Computed values

With r²SCAN on HSE06 geometries, we obtain for a missing Al atom in θ-Al2O3 [C2/m] (charge -2, spin 1/2, on the Al site with 4 O at a mean 1.77 Å, about Cs symmetry, nucleus: Al with 4 O at 1.75 to 1.80 Å, 3.13 Å from the atom with the most spin, mean of 2 alike) a quadrupole coupling eQVzz/h of ²⁷Al of 5.50 MHz and a net spin on the atom (in its Voronoi cell) of -0.001 electrons.